First-principles data

Compound; System; Theory; Remark; O Bader charge (ground state) [e]; Q_Bader of O (final state, incl. core-hole charge) [e]; Range (max − min) of O 1s shifts over like atoms in the initial-state approximation [eV]
non-crystalline Ta2O5 carrying 4.7 OH per nm² of surface; "surface O atom (bonded to H and Ta, and to Hf of the adsorbate; 0.9 Å below the adsorbate-free surface's top heavy atom; one of 2 alike) beside the adsorbed product of the step O-HfCl3* + H2O → O-HfCl2(OH)* + HCl (earlier: HfCl4 binds at O-H and loses Cl as HCl), adsorbate coverage of 0.79 per nm²"; r2SCAN on r2SCAN+rVV10 geometries; "one small patch, and a learned potential made the glass; the surface is metastable, as it has a lower form; the product may have lower forms"; -1.32; -0.83; 0.13